Computed values

[PBEsol] Sc2RuCo3 (space group R-3m): formation energy per atom = -0.36 eV atom⁻¹
[r²SCAN+SOC] Mo3NbN4 (space group I4/mmm): density of states within about 0.2 eV of the Fermi energy = 0.688 states/eV per atom
[vdW-DF-cx] SrZnSi (space group P63/mmc): cell volume per atom = 23.3 Å^3/atom
[rVV10] W3MoSe2Te6 (space group P3m1), -1.2% strain applied along the [1-100] axis: lowest zone-centre optic mode frequency (negative when imaginary) = 14.75 cm⁻¹
[SCAN+rVV10] CdZnS2 (space group Pmc21): computed VBM–CBM gap = 1.91 eV
[HSE12s] Cd3BiClI2 (space group Pm) (remark: without LO-TO splitting): highest phonon wavenumber at q = 0 (without LO–TO splitting) = 182 cm⁻¹
[HSE06] Ta4ZrRh (space group P4/mmm): formation energy per atom = -0.14 eV atom⁻¹
[rSCAN] CaLaCuGa (space group F-43m): computed VBM–CBM gap = 0.00 eV
[revTPSS] Ti8Al2BiSb (space group P-1) (remark: doubtful: it includes the strain energy of another functional's geometry): E_mix (ref. Ti4AlSb and Ti4AlBi, both C2/m) = 1.872 meV/atom
[PBEsol] TiVCN (space group P4mm): formation energy per atom = -1.14 eV atom⁻¹
[HSE06] YSc2Rh3Ni6 (space group C2/m) (remark: doubtful: it relaxed to a cell whose proportions differ from the given one's by over 8%): formation energy per atom = -0.61 eV atom⁻¹
[PET-MAD-S 1.6 (machine-learned potential)] LaAu4In2 (space group I4/mmm): bulk modulus B = 90 GPa
[PBEsol] W3Ru (space group Immm): density of states within about 0.2 eV of the Fermi energy = 0.821 states/eV per atom, Fermi velocity averaged over the Fermi surface = 4.335 10⁵ m/s
[PBEsol] LiCa2NS (space group P4/mmm): lowest zone-centre optic mode frequency (negative when imaginary) = 80.32 cm⁻¹
[HSE06] La3Tl3Se2STe3 (space group Cm): computed VBM–CBM gap = 2.02 eV
[r²SCAN0] Cd2Zn2S3Se (space group Cmm2), +3.6% strain along the [010] axis, no transverse cell relaxation: computed direct band gap = 2.983 eV